compound & space group & method & result \\
\hline
Na4AgCl5 (sodium silver chloride) & Immm, #71 & DFT (r2SCAN) & effective electron mass in the b direction 0.44 m₀; electron mass parallel to the a-axis 0.45 m₀; electron effective mass me* along the c direction 0.59 m₀ \\
RbAgZnSe2 (rubidium silver zinc selenide) & Cmme, #67 & r2SCAN+rVV10 & effective electron mass in the b direction 0.23 m₀; electron effective mass me* along the c direction 0.31 m₀; electron mass parallel to the a-axis 0.32 m₀ \\
BiFeO4 (bismuth iron oxide) & I4_1/a, #88 & r2SCAN+U & me* in the ab plane 0.26 m₀; electron effective mass me* along the c direction 0.13 m₀ \\
Fe3O24P6Sn2Ti & R3, #146 & r2SCAN+U & me* in the ab plane 21 m₀ \\
KZnRuCl6 (potassium zinc ruthenium chloride) & P312, #149 & r2SCAN+rVV10 & me* in the ab plane 16 m₀; electron effective mass me* along the c direction 45 m₀ \\
K3SmF6 & P21/c & DFT (r2SCAN) & electron effective mass along a direction 3° from the reciprocal axis c* 0.57 m₀; effective electron mass at 3° to the a direction 0.59 m₀; effective electron mass in the b direction 0.60 m₀ \\
Cs3TlCo2Br8 (cesium thallium cobalt bromide) & P-3m1, #164 & r2SCAN+U+rVV10 & me* in the ab plane 20 m₀ \\
SiC6N4H8F6 & Cmmm, #65 & r2SCAN+rVV10 & effective electron mass in the b direction 2.9 m₀; electron mass parallel to the a-axis 3.5 m₀; electron effective mass me* along the c direction 14 m₀ \\
CaPbGeO5 & C2/c & DFT (r2SCAN) & electron mass 7° off the [10−1] direction 0.39 m₀; effective electron mass in the b direction 0.40 m₀; electron mass 11° off the [101] direction 0.43 m₀ \\
C8H4Br6 & C2/c & r2SCAN+rVV10 & effective electron mass at 5° to the a direction 1.5 m₀; effective electron mass in the b direction 3.4 m₀; electron effective mass along a direction 5° from the reciprocal axis c* 20 m₀ \\
TiVO3 (titanium vanadium oxide) & P1, #1 & r2SCAN+U & electron mass 19° off the [1−10] direction 4.0 m₀; electron mass 14° off the [10−1] direction 4.3 m₀; electron mass 9° off the [111] direction 7.2 m₀ \\
Na2BiAuCl6 (sodium bismuth gold chloride) & P1, #1 & r2SCAN+rVV10 & electron mass 6° off the [1−10] direction 0.71 m₀; electron mass 3° off the [110] direction 1.4 m₀; electron effective mass along a direction 6° from the reciprocal axis c* 5.6 m₀ \\